DFT results

ScGaBiAlO₆ (R3, rhombohedral)
functional: HSE06
remark: doubtful: it includes the strain energy of another functional's geometry
energy of mixing from ScGa2AlO6 and ScBi2AlO6 in the R3 structure: -25.34 meV/atom